Simulation summary

Within r2SCAN, the hexagonal close-packed zirconium (11-20) surface (film 4.8 angstroms in thickness) is found to have a density of electronic states g(E) within roughly 0.4 eV on either side of the Fermi level of 1.440 states/eV per atom. Within PBEsol, the hexagonal Ti2Sn (11-20) surface (space group P63/mmc) (film 7.0 angstroms in thickness) is found to have an E_surf of 1.6 J m⁻².